DFT results

Q: What does SevenNet-0 (machine-learned potential) give for the (10-10) face of hexagonal AgAu5 (space group No. 189) (d_slab = 8.6 Å)?
A: The surface energy per unit area is 0.9 J/m^2.

Q: What does DFT (PBEsol) give for the (100) face of monoclinic ordered PdSe0.5S1.5 (space group No. 4) (d_slab = 11.5 Å)?
A: The surface energy per unit area is 0.6 J/m^2.